Computed values

When H-decorated O vacancy near the interface of amorphous HfO2 on amorphous In2O3 (0.6 Å into the amorphous In2O3 from interface 1) is calculated with TASK (remark: one site in one model; one charge is only metastable; the glass itself may hold the carrier; the passivant doesn't stay bonded at the defect; includes a wider rearrangement of the stack; the same calculation in HSE06 missed its lab check), the thermodynamic charge-state transition energy (+3/+2) measured from the valence band top of amorphous In2O3 is 2.44 eV.